Ti4W2In3C3 in C2/c | r2SCAN meta-GGA | enthalpy of formation: -0.5 eV/atom
Na3TiF8 in Cmcm, No. 63 | r2SCAN meta-GGA | average QTAIM atomic volume of Na: 8.6 Å³ | average QTAIM atomic volume of Ti: 6.4 Å³ | average QTAIM atomic volume of F: 15.9 Å³
C8H5LiO4 in P2_1/c, No. 14 | r²SCAN+rVV10 | B/G ratio: 1.97 | longitudinal speed of sound: 4.78 km/s | transverse elastic wave velocity v_t: 2.63 km/s | average sound speed v_avg: 2.93 km/s | θ_Debye: 416 K | minimum lattice thermal conductivity: 1.3 W/(m·K)
Ba2UZrO6 in C2/m, No. 12 | HSE06 hybrid DFT | calculated minimum direct energy gap: 2.41 eV
Mg4MnN4 in P-1, No. 2 | r2SCAN meta-GGA | elastic constant C45: 8.8 GPa | elastic constant C46: 2.1 GPa | elastic constant C56: 5.5 GPa
SrGa in Cmcm, No. 63 | r2SCAN meta-GGA | ε_2^inter(0.5 eV): 16 | ε_2^inter(0.75 eV): 17 | ε_2^inter(1 eV): 17 | ε_2^inter(1.25 eV): 18 | ε_2^inter(1.5 eV): 19 | ε_2^inter(2 eV): 14
CsCeAuSe3 in Cmcm, No. 63 | r²SCAN+rVV10 | occupied Au 5d band centre relative to the VBM: -3.60 eV | Se 4p PDOS per atom integrated over occupied states: 4.6 | occupied Se 4p band centre relative to the VBM: -2.15 eV
Ca3Zn3Al in Cmcm, No. 63 | r2SCAN meta-GGA | spectral extent of optical hyperbolicity: 0.00 eV | interband ε_2 averaged over 800–2500 nm: 43
Ba4Sb3 in I-43d | r²SCAN+rVV10 | V_zz at the Ba nucleus: -5.68 ×10²¹ V/m² | asymmetry parameter η of the Ba EFG tensor: 0.00 | Ba quadrupolar coupling magnitude: 32.4 MHz | highest-frequency Ba NQR line: 16.2 MHz | V_zz at the Sb nucleus: 2.17 ×10²¹ V/m² | asymmetry parameter η of the Sb EFG tensor: 0.00
GdVO3 in P-1, No. 2 | r²SCAN+U | B/G ratio: 2.75 | longitudinal speed of sound: 5.94 km/s | transverse elastic wave velocity v_t: 2.94 km/s | average sound speed v_avg: 3.30 km/s | θ_Debye: 423 K | minimum lattice thermal conductivity: 1.2 W/(m·K)
C36H36Fe2O2S2Sn in P1 | r²SCAN+rVV10 shifted to the HSE06 gap | photon energy hν at the 1 per micron onset of direct absorption: 4.46 eV | calculated absorption onset relative to the band gap: 0.09 eV | photon energy hν at the 10 per micron onset of direct absorption: 5.43 eV | direct contribution to the absorption coefficient at 589 nm: 0.00 per μm | ideal solar cell efficiency η (thickness L = 0.5 μm, direct absorption): 0.0 %
C22H20CoN6O10 in P-1 | r²SCAN+rVV10 | nearest-neighbour bond length d(O–H): 0.98 Å | nearest-neighbour bond length d(C–H): 1.08 Å | nearest-neighbour bond length d(N–H): 1.08 Å | nearest-neighbour bond length d(C–O): 1.22 Å | nearest-neighbour bond length d(C–N): 1.32 Å | shortest C–C distance: 1.35 Å
Hf3NiRh2Ga3 in P-62m, No. 189 | r2SCAN meta-GGA | resistivity–mean free path product along the worst axis: 68.0 ×10⁻¹⁶ Ω m²
TlCr5S8 in C2/m | r2SCAN meta-GGA | mean net atomic charge of Tl from Bader analysis: 0.71 e | mean net atomic charge of Cr from Bader analysis: 1.40 e | mean net atomic charge of S from Bader analysis: -0.96 e
Tl2NiPtO6 in C2/m, No. 12 | HSE06 hybrid DFT | calculated minimum direct energy gap: 1.43 eV
SrNiAs in P63/mmc | r2SCAN meta-GGA | cell volume per atom: 22 A^3/atom